Task: estimate the r2SCAN+U result for ZnNi2O4 (space group I41/amd) (remark: the magnetic order is undecided).
Answer: magnetic moment 0.3 μB/atom

Task: estimate the r2SCAN+rVV10 result for Cs2InCl5 (space group Cmcm).
Answer: magnetic moment 0.0 μB/atom

Task: estimate the r2SCAN meta-GGA result for K2CoMnSe4 (space group C222).
Answer: magnetic moment 0.0 μB/atom

Q: What does r2SCAN meta-GGA give for KUVO6 (space group Cmme)?
A: The magnetic moment is 0.0 μB/atom.

Q: What does r2SCAN meta-GGA give for W2IrB6 (space group Cmcm)?
A: The magnetic moment is 0.0 μB/atom.

Task: estimate the r2SCAN meta-GGA result for CsBa2Ta3O10 (space group Amm2).
Answer: magnetic moment 0.0 μB/atom

Q: What does r2SCAN meta-GGA give for Na2CdSnTe4 (space group I-4)?
A: The magnetic moment is 0.0 μB/atom.

Task: estimate the r2SCAN meta-GGA result for BaLaCuNiO5 (space group P4/mmm).
Answer: magnetic moment 0.1 μB/atom

Task: estimate the DFT (PBE) result for NaMnO4 (space group Cmcm).
Answer: magnetic moment 0.0 μB/atom

Task: estimate the r2SCAN meta-GGA result for CuCrSnSe4 (space group Imma).
Answer: magnetic moment 0.0 μB/atom

Q: What does HSE06 hybrid DFT give for BaZnOTe (space group Cmcm)?
A: The magnetic moment is 0.0 μB/atom.

Task: estimate the DFT (PBE) result for VCl3 (space group R-3).
Answer: magnetic moment 0.5 μB/atom

Q: What does r2SCAN meta-GGA give for Pb2MgF6 (space group Fmm2)?
A: The magnetic moment is 0.0 μB/atom.

Q: What does DFT (PBE) give for V3B2C2 (space group R-3m)?
A: The magnetic moment is 0.0 μB/atom.

Task: estimate the r2SCAN+rVV10 result for NbNBr (space group R-3m).
Answer: magnetic moment 0.0 μB/atom

Q: What does r2SCAN+rVV10 give for LiOH·2H2O (space group P1)?
A: The magnetic moment is 0.0 μB/atom.

Task: estimate the r2SCAN+U result for Rb4Mn3F12 (space group I41/amd).
Answer: magnetic moment 0.0 μB/atom

Task: estimate the DFT (PBE) result for AgInS2 (space group Pna21).
Answer: magnetic moment 0.0 μB/atom

Task: estimate the r2SCAN0 result for CsBF4 (space group I41/amd).
Answer: magnetic moment 0.0 μB/atom

Q: What does r2SCAN+rVV10 give for TlSn2Br5 (space group I4/mcm)?
A: The magnetic moment is 0.0 μB/atom.

Q: What does HSE06 hybrid DFT give for B2O3 (space group I213)?
A: The magnetic moment is 0.0 μB/atom.

Task: estimate the HSE06 hybrid DFT result for BiO(IO3) (space group P21).
Answer: magnetic moment 0.0 μB/atom

Task: estimate the DFT (PBE) result for Cs5Au2Bi (space group R-3m).
Answer: magnetic moment 0.0 μB/atom

Task: estimate the r2SCAN+rVV10 result for CsLuI2Cl2 (space group Cmcm).
Answer: magnetic moment 0.0 μB/atom

Q: What does r2SCAN meta-GGA give for TlFe(SeO4)2 (space group P-3m1)?
A: The magnetic moment is 0.0 μB/atom.

Q: What does r2SCAN meta-GGA give for hexagonal WN (space group P-6m2)?
A: The magnetic moment is 0.0 μB/atom.

Task: estimate the r2SCAN meta-GGA result for Lu2Sn3Ge (space group P21/m).
Answer: magnetic moment 0.0 μB/atom

Task: estimate the HSE06 hybrid DFT result for Cs2Be2O3 (space group I213).
Answer: magnetic moment 0.0 μB/atom

Task: estimate the r2SCAN+rVV10 result for Zr2IBr3 (space group P-6m2).
Answer: magnetic moment 0.0 μB/atom

Q: What does DFT (PBE) give for ReNi (space group P-6m2)?
A: The magnetic moment is 0.0 μB/atom.

Q: What does r2SCAN meta-GGA give for Li2DyVO4 (space group Cmmm) (remark: 4f moments left out)?
A: The magnetic moment is 0.0 μB/atom.

Q: What does r2SCAN meta-GGA give for Ti2SiO6 (space group P42/mnm)?
A: The magnetic moment is 0.0 μB/atom.